Relaxed structures from a DFT study of Ni(CH3C(CH2)CH3) adsorbed on Al-terminated NiAl(100)

They can include metastable forms and reference structures, such as a clean host or a free molecule. Learned potentials proposed many of the starting structures, and made any amorphous part.

A slab (Al48C4H8Ni37), relaxed in rev-vdW-DF2 with the first 48 atoms held:
97
Lattice="10.3862 0 0 -3.9947 9.5872 0 0 0 27.5" pbc="T T F"
Al 1.997 0.4 6
Al 5.992 1.198 6
Al -0.399 1.997 6
Al 3.595 2.796 6
Al 7.59 3.595 6
Al 1.198 4.394 6
Al 5.193 5.193 6
Al -1.198 5.992 6
Al 2.796 6.791 6
Al 6.791 7.59 6
Al 0.399 8.389 6
Al 4.394 9.188 6
Ni 0 0 7.44
Ni 3.995 0.799 7.44
Ni 7.989 1.598 7.44
Ni 1.598 2.397 7.44
Ni 5.593 3.196 7.44
Ni -0.799 3.995 7.44
Ni 3.196 4.794 7.44
Ni 7.19 5.593 7.44
Ni 0.799 6.392 7.44
Ni 4.794 7.19 7.44
Ni -1.598 7.989 7.44
Ni 2.397 8.788 7.44
Al 1.997 0.4 8.881
Al 5.992 1.198 8.881
Al -0.399 1.997 8.881
Al 3.595 2.796 8.881
Al 7.59 3.595 8.881
Al 1.198 4.394 8.881
Al 5.193 5.193 8.881
Al -1.198 5.992 8.881
Al 2.796 6.791 8.881
Al 6.791 7.59 8.881
Al 0.399 8.389 8.881
Al 4.394 9.188 8.881
Ni 0 0 10.321
Ni 3.995 0.799 10.321
Ni 7.989 1.598 10.321
Ni 1.598 2.397 10.321
Ni 5.593 3.196 10.321
Ni -0.799 3.995 10.321
Ni 3.196 4.794 10.321
Ni 7.19 5.593 10.321
Ni 0.799 6.392 10.321
Ni 4.794 7.19 10.321
Ni -1.598 7.989 10.321
Ni 2.397 8.788 10.321
Al -1.191 6.004 11.749
Al 1.99 0.4 11.78
Al 5.98 1.217 11.771
Al -0.413 1.978 11.765
Al 3.59 2.821 11.794
Al 7.574 3.58 11.766
Al 1.221 4.397 11.759
Al 5.192 5.166 11.78
Al 2.805 6.793 11.789
Al 6.805 7.594 11.768
Al 0.389 8.396 11.771
Al 4.407 9.185 11.776
Ni 3.981 0.821 13.247
Ni 1.539 2.408 13.213
Ni -0.79 3.997 13.161
Ni 7.232 5.575 13.183
Ni 0.802 6.381 13.187
Ni 4.827 7.16 13.198
Ni 2.387 8.818 13.17
Ni 7.968 1.585 13.253
Ni 5.584 3.16 13.346
Ni 3.199 4.877 13.343
Ni -1.579 7.994 13.26
Ni 6.389 9.563 13.288
Al 2.001 0.421 14.636
Al -0.433 2.006 14.62
Al 3.516 2.816 14.615
Al 7.641 3.616 14.604
Al 1.16 4.404 14.609
Al 5.253 5.203 14.631
Al -1.176 5.973 14.602
Al 6.817 7.544 14.619
Al 0.391 8.35 14.646
Al 4.421 9.134 14.648
Al 5.969 1.22 14.694
Al 2.796 6.82 14.76
Ni 2.398 8.86 15.837
C 6.039 0.942 17.011
H 5.001 1.283 17.142
H 6.77 1.765 17.068
C 2.415 9.322 17.741
H 8.527 0.245 17.83
H 0.36 8.643 18.006
C 3.778 9.269 18.397
H 4.131 8.233 18.507
C 1.337 8.586 18.506
H 1.594 7.526 18.641
H 7.71 0.121 19.413
H 1.23 9.033 19.515

A slab (Al48C4H8Ni37), relaxed in rev-vdW-DF2 with the first 48 atoms held:
97
Lattice="10.3862 0 0 -3.9947 9.5872 0 0 0 27.5" pbc="T T F"
Al 1.997 0.4 6
Al 5.992 1.198 6
Al -0.399 1.997 6
Al 3.595 2.796 6
Al 7.59 3.595 6
Al 1.198 4.394 6
Al 5.193 5.193 6
Al -1.198 5.992 6
Al 2.796 6.791 6
Al 6.791 7.59 6
Al 0.399 8.389 6
Al 4.394 9.188 6
Ni 0 0 7.44
Ni 3.995 0.799 7.44
Ni 7.989 1.598 7.44
Ni 1.598 2.397 7.44
Ni 5.593 3.196 7.44
Ni -0.799 3.995 7.44
Ni 3.196 4.794 7.44
Ni 7.19 5.593 7.44
Ni 0.799 6.392 7.44
Ni 4.794 7.19 7.44
Ni -1.598 7.989 7.44
Ni 2.397 8.788 7.44
Al 1.997 0.4 8.881
Al 5.992 1.198 8.881
Al -0.399 1.997 8.881
Al 3.595 2.796 8.881
Al 7.59 3.595 8.881
Al 1.198 4.394 8.881
Al 5.193 5.193 8.881
Al -1.198 5.992 8.881
Al 2.796 6.791 8.881
Al 6.791 7.59 8.881
Al 0.399 8.389 8.881
Al 4.394 9.188 8.881
Ni 0 0 10.321
Ni 3.995 0.799 10.321
Ni 7.989 1.598 10.321
Ni 1.598 2.397 10.321
Ni 5.593 3.196 10.321
Ni -0.799 3.995 10.321
Ni 3.196 4.794 10.321
Ni 7.19 5.593 10.321
Ni 0.799 6.392 10.321
Ni 4.794 7.19 10.321
Ni -1.598 7.989 10.321
Ni 2.397 8.788 10.321
Al -0.408 1.988 11.749
Al 2.005 0.379 11.758
Al 5.991 1.203 11.781
Al 3.609 2.815 11.763
Al 7.591 3.582 11.769
Al 1.204 4.416 11.765
Al 5.201 5.182 11.776
Al -1.175 6.005 11.781
Al 2.775 6.794 11.771
Al 6.793 7.582 11.79
Al 0.377 8.385 11.794
Al 4.385 9.194 11.771
Ni 0.014 0.006 13.185
Ni 3.964 0.849 13.211
Ni 1.6 2.392 13.158
Ni -0.77 3.967 13.186
Ni 3.195 4.81 13.245
Ni 7.229 5.574 13.201
Ni 4.763 7.185 13.171
Ni 7.993 1.579 13.263
Ni 5.612 3.205 13.283
Ni 0.829 6.415 13.347
Ni -1.672 7.961 13.343
Ni 2.379 8.787 13.254
Al 1.976 0.438 14.61
Al 5.974 1.186 14.635
Al -0.371 1.988 14.603
Al 3.575 2.824 14.621
Al 7.638 3.59 14.619
Al 1.197 4.34 14.604
Al 5.247 5.187 14.647
Al -1.186 5.938 14.629
Al 0.353 8.456 14.616
Al 4.434 9.211 14.644
Al 2.772 6.792 14.696
Al 6.766 7.585 14.76
Ni 4.729 7.175 15.835
C 3.062 6.844 17.017
H 2.644 5.829 17.108
H 2.298 7.631 17.117
C 4.305 7.077 17.745
H 4.794 4.96 17.917
H 3.99 9.227 17.931
C 4.957 5.907 18.449
C 4.483 8.399 18.459
H 6.04 6.059 18.561
H 5.548 8.651 18.577
H 4.529 5.805 19.467
H 4.044 8.332 19.475

A slab (Al48C4H8Ni37), relaxed in rev-vdW-DF2 with the first 48 atoms held:
97
Lattice="10.3862 0 0 -3.9947 9.5872 0 0 0 27.5" pbc="T T F"
Al 1.997 0.4 6
Al 5.992 1.198 6
Al -0.399 1.997 6
Al 3.595 2.796 6
Al 7.59 3.595 6
Al 1.198 4.394 6
Al 5.193 5.193 6
Al -1.198 5.992 6
Al 2.796 6.791 6
Al 6.791 7.59 6
Al 0.399 8.389 6
Al 4.394 9.188 6
Ni 0 0 7.44
Ni 3.995 0.799 7.44
Ni 7.989 1.598 7.44
Ni 1.598 2.397 7.44
Ni 5.593 3.196 7.44
Ni -0.799 3.995 7.44
Ni 3.196 4.794 7.44
Ni 7.19 5.593 7.44
Ni 0.799 6.392 7.44
Ni 4.794 7.19 7.44
Ni -1.598 7.989 7.44
Ni 2.397 8.788 7.44
Al 1.997 0.4 8.881
Al 5.992 1.198 8.881
Al -0.399 1.997 8.881
Al 3.595 2.796 8.881
Al 7.59 3.595 8.881
Al 1.198 4.394 8.881
Al 5.193 5.193 8.881
Al -1.198 5.992 8.881
Al 2.796 6.791 8.881
Al 6.791 7.59 8.881
Al 0.399 8.389 8.881
Al 4.394 9.188 8.881
Ni 0 0 10.321
Ni 3.995 0.799 10.321
Ni 7.989 1.598 10.321
Ni 1.598 2.397 10.321
Ni 5.593 3.196 10.321
Ni -0.799 3.995 10.321
Ni 3.196 4.794 10.321
Ni 7.19 5.593 10.321
Ni 0.799 6.392 10.321
Ni 4.794 7.19 10.321
Ni -1.598 7.989 10.321
Ni 2.397 8.788 10.321
Al 0.408 8.399 11.749
Al 1.99 0.421 11.759
Al 6.002 1.192 11.771
Al -0.376 2.002 11.794
Al 3.593 2.804 11.789
Al 7.612 3.592 11.771
Al 1.174 4.382 11.78
Al 5.185 5.204 11.776
Al -1.206 5.971 11.766
Al 2.795 6.805 11.768
Al 6.778 7.571 11.765
Al 4.396 9.182 11.781
Ni 3.982 0.796 13.186
Ni 8.012 1.595 13.25
Ni 5.623 3.199 13.17
Ni 3.155 4.812 13.199
Ni 0.768 6.421 13.184
Ni -1.599 7.997 13.16
Ni -3.963 9.538 13.213
Ni 1.671 2.428 13.342
Ni -0.83 3.972 13.347
Ni 7.188 5.571 13.25
Ni 4.773 7.18 13.286
Ni 2.394 8.807 13.26
Al 2.02 0.365 14.609
Al 5.956 1.175 14.645
Al -0.352 1.932 14.616
Al 1.184 4.451 14.63
Al 5.135 5.198 14.646
Al -1.199 6.047 14.604
Al 2.745 6.796 14.619
Al 6.811 7.562 14.62
Al 0.372 8.401 14.603
Al 4.412 9.2 14.635
Al 7.616 3.586 14.697
Al 3.62 2.804 14.759
Ni 5.655 3.22 15.835
C 7.32 3.548 17.019
H 8.053 2.736 17.145
H 7.775 4.549 17.085
C 6.064 3.386 17.743
H 5.666 5.527 17.857
H 6.284 1.23 17.986
C 5.455 4.6 18.41
C 5.828 2.093 18.492
H 4.365 4.499 18.51
H 4.754 1.892 18.617
H 5.873 4.709 19.431
H 6.271 2.168 19.505

A slab (Al48C4H8Ni37), relaxed in rev-vdW-DF2 with the first 48 atoms held:
97
Lattice="10.3862 0 0 -3.9947 9.5872 0 0 0 27.5" pbc="T T F"
Al 1.997 0.4 6
Al 5.992 1.198 6
Al -0.399 1.997 6
Al 3.595 2.796 6
Al 7.59 3.595 6
Al 1.198 4.394 6
Al 5.193 5.193 6
Al -1.198 5.992 6
Al 2.796 6.791 6
Al 6.791 7.59 6
Al 0.399 8.389 6
Al 4.394 9.188 6
Ni 0 0 7.44
Ni 3.995 0.799 7.44
Ni 7.989 1.598 7.44
Ni 1.598 2.397 7.44
Ni 5.593 3.196 7.44
Ni -0.799 3.995 7.44
Ni 3.196 4.794 7.44
Ni 7.19 5.593 7.44
Ni 0.799 6.392 7.44
Ni 4.794 7.19 7.44
Ni -1.598 7.989 7.44
Ni 2.397 8.788 7.44
Al 1.997 0.4 8.881
Al 5.992 1.198 8.881
Al -0.399 1.997 8.881
Al 3.595 2.796 8.881
Al 7.59 3.595 8.881
Al 1.198 4.394 8.881
Al 5.193 5.193 8.881
Al -1.198 5.992 8.881
Al 2.796 6.791 8.881
Al 6.791 7.59 8.881
Al 0.399 8.389 8.881
Al 4.394 9.188 8.881
Ni 0 0 10.321
Ni 3.995 0.799 10.321
Ni 7.989 1.598 10.321
Ni 1.598 2.397 10.321
Ni 5.593 3.196 10.321
Ni -0.799 3.995 10.321
Ni 3.196 4.794 10.321
Ni 7.19 5.593 10.321
Ni 0.799 6.392 10.321
Ni 4.794 7.19 10.321
Ni -1.598 7.989 10.321
Ni 2.397 8.788 10.321
Al 3.583 2.796 11.737
Al 2.009 0.397 11.761
Al 5.997 1.192 11.761
Al -0.408 2.024 11.801
Al 7.604 3.604 11.779
Al 1.163 4.406 11.788
Al 5.202 5.2 11.754
Al -1.186 5.958 11.815
Al 2.773 6.799 11.783
Al 6.797 7.574 11.763
Al 0.419 8.382 11.761
Al 4.394 9.191 11.772
Ni -3.984 9.572 13.139
Ni 3.997 0.836 13.23
Ni 7.998 1.6 13.217
Ni 1.598 2.405 13.179
Ni 5.545 3.186 13.164
Ni 3.19 4.788 13.174
Ni 4.786 7.199 13.232
Ni -1.581 7.969 13.199
Ni 7.209 5.605 13.277
Ni 2.459 8.82 13.271
Ni 0.762 6.361 13.36
Ni -0.813 3.961 13.47
Al 0.422 8.431 14.516
Al 2.018 0.423 14.613
Al 5.996 1.229 14.614
Al 3.578 2.812 14.604
Al 7.5 3.561 14.596
Al 5.171 5.168 14.566
Al 2.819 6.781 14.617
Al 6.792 7.553 14.636
Al 1.251 4.36 14.651
Al 4.422 9.21 14.715
Al -0.365 1.922 14.769
Al -1.246 6.045 14.824
Ni -3.873 9.454 15.889
C -1.861 6.666 16.748
C 7.178 7.463 16.69
H -0.632 8.492 16.848
H 6.344 6.822 17.029
H 7.544 4.753 17.215
H 0.205 7.014 17.419
C -0.769 7.529 17.383
H -3.178 8.303 17.436
C -2.053 5.415 17.617
H -1.127 4.821 17.692
H -1.043 7.805 18.421
H -2.362 5.695 18.643

A slab (Al48C4H8Ni37), relaxed in rev-vdW-DF2 with the first 48 atoms held:
97
Lattice="10.3862 0 0 -3.9947 9.5872 0 0 0 27.5" pbc="T T F"
Al 1.997 0.4 6
Al 5.992 1.198 6
Al -0.399 1.997 6
Al 3.595 2.796 6
Al 7.59 3.595 6
Al 1.198 4.394 6
Al 5.193 5.193 6
Al -1.198 5.992 6
Al 2.796 6.791 6
Al 6.791 7.59 6
Al 0.399 8.389 6
Al 4.394 9.188 6
Ni 0 0 7.44
Ni 3.995 0.799 7.44
Ni 7.989 1.598 7.44
Ni 1.598 2.397 7.44
Ni 5.593 3.196 7.44
Ni -0.799 3.995 7.44
Ni 3.196 4.794 7.44
Ni 7.19 5.593 7.44
Ni 0.799 6.392 7.44
Ni 4.794 7.19 7.44
Ni -1.598 7.989 7.44
Ni 2.397 8.788 7.44
Al 1.997 0.4 8.881
Al 5.992 1.198 8.881
Al -0.399 1.997 8.881
Al 3.595 2.796 8.881
Al 7.59 3.595 8.881
Al 1.198 4.394 8.881
Al 5.193 5.193 8.881
Al -1.198 5.992 8.881
Al 2.796 6.791 8.881
Al 6.791 7.59 8.881
Al 0.399 8.389 8.881
Al 4.394 9.188 8.881
Ni 0 0 10.321
Ni 3.995 0.799 10.321
Ni 7.989 1.598 10.321
Ni 1.598 2.397 10.321
Ni 5.593 3.196 10.321
Ni -0.799 3.995 10.321
Ni 3.196 4.794 10.321
Ni 7.19 5.593 10.321
Ni 0.799 6.392 10.321
Ni 4.794 7.19 10.321
Ni -1.598 7.989 10.321
Ni 2.397 8.788 10.321
Al 6.794 7.602 11.75
Al 1.988 0.405 11.772
Al 6.006 1.196 11.775
Al -0.401 1.996 11.782
Al 3.585 2.814 11.771
Al 7.58 3.576 11.761
Al 1.194 4.414 11.795
Al 5.173 5.182 11.764
Al -1.177 5.992 11.758
Al 2.791 6.764 11.781
Al 0.407 8.389 11.79
Al 4.407 9.192 11.769
Ni 3.993 0.829 13.171
Ni 5.582 3.195 13.24
Ni -0.856 4.004 13.21
Ni 7.192 5.591 13.155
Ni 4.825 7.175 13.189
Ni -1.601 7.971 13.184
Ni 2.427 8.76 13.203
Ni 0.019 0.004 13.268
Ni 7.991 1.579 13.28
Ni 1.6 2.41 13.259
Ni 3.184 4.755 13.348
Ni 0.791 6.466 13.343
Al 1.995 0.348 14.644
Al 6.02 1.157 14.646
Al -0.393 2.021 14.634
Al 7.558 3.603 14.621
Al 1.119 4.408 14.618
Al 5.241 5.215 14.604
Al -1.247 5.994 14.611
Al 2.845 6.799 14.628
Al 6.808 7.564 14.603
Al 4.415 9.149 14.619
Al 3.596 2.819 14.697
Al 0.391 8.411 14.758
Ni 3.978 0.859 15.835
C 3.656 2.522 17.023
H 2.651 2.967 17.101
H 4.462 3.263 17.138
C 3.84 1.268 17.746
H 1.706 0.843 17.879
H 5.995 1.515 17.969
C 2.64 0.643 18.423
C 5.143 1.048 18.482
H -1.239 9.141 18.52
H 1.363 9.564 18.604
H 2.536 1.057 19.445
H 5.072 1.49 19.497
